S replacing Ru at the Σ7 (321) symmetric tilt boundary about [-111] in CsCl-type RuAl (energetically preferred site, 1.00 nm² of boundary area per solute atom) was studied in r2SCAN, where its nearest Ru neighbor distance of the S solute equals 2.33 Å, its nearest Al neighbor distance of the S solute equals 2.43 Å, its Q_Bader(S solute) equals -1.28 e and its S solute Voronoi volume equals 16.0 Å^3.
Within r2SCAN, sulfur at the coincidence interface joining Ru(0001) to β-Si3N4(0001) (most stable site, solute coverage 1 atom per 1.58 nm², 25:3 coincidence cell, 30° rotation, Si3N4 strained 2.6% and 2.6%) (remark: an idealized interface, with no sites tried inside the Si3N4) is found to have a nearest Ru neighbor distance of the S solute of 2.40 Å, a Q_Bader(S solute) of -0.57 e and a S solute Voronoi volume of 14.7 Å^3.